Calculated properties

Formula & Symmetry & Theory & Result \\
\hline
Ta2Hf3Ca2O13 & P1 & r²SCAN with spin-orbit coupling & r2SCAN VBM valley splitting 0.000 meV \\
Rh3TiHf9Si & P6_3/mmc & the learned potential PET-MAD, at its own relaxed structure and not DFT's & mean atomic volume of the MLFF-optimized structure 19.11 A^3/atom; MLIP formation energy (MLIP-relaxed structures) -0.494 eV atom⁻¹; ML-potential decomposition energy (negative if stable, all structures relaxed with the same potential) 98 meV/atom \\
AuCuCs2Br6 & P4_2/mnm & r²SCAN+rVV10 & cell volume per atom 31.4 A^3/atom \\
W9Ce2O27 & P2/m & r²SCAN & formation energy per atom -2.50 eV atom⁻¹ \\